With HSE06, we obtain for a neutral tin-on-carbon antisite (SnC) in titanium tin carbide (Ti3SnC) [No. 63] (30-atom supercell, elemental reference states) (remark: doubtful: it includes the strain energy of another functional's geometry) a ΔEf of 6.55 eV. Calculations on a neutral fluorine vacancy (VF) in AgTeF6 [No. 225] (32-atom supercell, elemental reference states) with LDA (remark: doubtful: it includes the strain energy of another functional's geometry) yield a ΔEf of 2.39 eV. With SevenNet-l3i5 (machine-learned potential), we obtain for a neutral S vacancy (site 3 of 3) in Cd3Hg3S5Te [Cm] (36-atom cell, from the pure elements) a ΔEf of 1.78 eV. With HSE06, we obtain for a neutral zinc-on-cadmium antisite (ZnCd) in CdZn3S3Se [No. 38] (32-atom supercell, elemental reference states) (remark: doubtful: it includes the strain energy of another functional's geometry) a ΔEf of -0.64 eV. Calculations on a neutral Zr-on-Ti antisite (site 2 of 3) in Zr5Ti3N8 [P2/m] (32-atom cell, from the pure elements) with MACE-MPA-0 (machine-learned potential) yield a ΔEf of 0.08 eV. Calculations on a neutral sulfur vacancy (VS) in YSO [No. 64] (36-atom supercell, elemental reference states) with r²SCAN yield a ΔEf of 0.12 eV. Calculations on a neutral Te vacancy in Mo2S3Te [P-3m1] (36-atom cell, from the pure elements) with rev-vdW-DF2 yield a ΔEf of 1.43 eV. With BEEF-vdW, we obtain for a neutral Cu interstitial in TiCuSb [I4/mmm] (30-atom cell, from the pure elements) (remark: doubtful: it includes the strain energy of another functional's geometry) a ΔEf of 1.71 eV. Calculations on a neutral tellurium-on-bismuth antisite (TeBi) in indium bismuth telluride (In4BiTe3) [No. 139] (32-atom supercell, elemental reference states) with MS-PBEl (remark: doubtful: it includes the strain energy of another functional's geometry) yield a ΔEf of -0.55 eV. With SCAN+rVV10, we obtain for a neutral scandium self-interstitial (Sc_i) in Sc-Hf-Zr compound ScHfZr6 [No. 38] (32-atom supercell, elemental reference states) (remark: doubtful: it includes the strain energy of another functional's geometry) a ΔEf of 2.76 eV. With r2SCAN+rVV10, we obtain for a neutral platinum vacancy (VPt) (next to 4 Au, 4 Pt and 4 Zn) in Pt-Au-Zn compound Pt3AuZn2 [No. 123] (24-atom supercell, elemental reference states) a ΔEf of 0.96 eV. Calculations on a neutral tellurium vacancy (VTe) in TaW3Se6Te2 [No. 187] (36-atom supercell, elemental reference states) with rev-vdW-DF2 (remark: doubtful: it includes the strain energy of another functional's geometry) yield a ΔEf of 2.32 eV.